Computed values

formula & symmetry & functional & result \\
\hline
CuPdRhSe4 & Imma & r²SCAN & interband ε2 (0.5 eV) 17; interband ε2 (0.75 eV) 14; interband ε2 (1 eV) 16; interband ε2 (1.25 eV) 22; interband ε2 (1.5 eV) 21; interband ε2 (2 eV) 17 \\
ScHf3Mo8 & R3m & r²SCAN & electrons per atom (filled shells, Sc 3d) 1.7; band centre from the Fermi level (filled shells, Sc 3d) -1.29 eV; electrons per atom (filled shells, Hf 5d) 2.9; band centre from the Fermi level (filled shells, Hf 5d) -1.62 eV; electrons per atom (filled shells, Mo 4d) 5.3; band centre from the Fermi level (filled shells, Mo 4d) -2.22 eV \\